At the HSE06 on r²SCAN geometries level, an O atom (bonded to 2 In, 1 Ga and 1 Zn; 3.07 Å from the defect) at interstitial H (charge +1; as a hydroxyl; nearest metals In at 2.5 Å, Ga at 2.6 Å, Ga at 2.7 Å, Zn at 2.7 Å and In at 3.0 Å) in amorphous InGaZnO4 (remark: such values missed their lab check; a learned potential made the glass; the sign means little, as η is near 1) shows a C_Q (e²qQ/h) of ¹⁷O of 2.00 MHz.